DFT results

1. In4Ga5Sn2 [P2/m, monoclinic]: r2SCAN meta-GGA ε2^inter(0.5 eV) 200, ε2^inter(0.75 eV) 126, ε2^inter(1 eV) 88, ε2^inter(1.25 eV) 67, ε2^inter(1.5 eV) 46, ε2^inter(2 eV) 20
2. Ba3HfIr2O9 [P63/mmc, hexagonal]: r2SCAN meta-GGA ε2^inter(0.5 eV) 1.1, ε2^inter(0.75 eV) 2.1, ε2^inter(1 eV) 3.9, ε2^inter(1.25 eV) 3.4, ε2^inter(1.5 eV) 1.5, ε2^inter(2 eV) 4.0